Computed values

compound & method & remark & result \\
\hline
free-standing 2H-MoSe$_{2}$ monolayer with an adsorbed Se atom & r²SCAN+rVV10 & not checked against measurements & binding energy of the free neutral atom to the sheet (positive if bound) 1.39 eV \\
CO/C54-TiSi$_{2}$(111) (Si-terminated) & r²SCAN+rVV10//rev-vdW-DF2 & the same calculation in rev-vdW-DF2 missed its lab check on binding energies & harmonic free energy of adsorption at 10 Pa (200 °C) -0.22 eV; harmonic free energy of adsorption at 10 Pa (300 °C) 0.01 eV; harmonic free energy of adsorption at 10 Pa (400 °C) 0.24 eV \\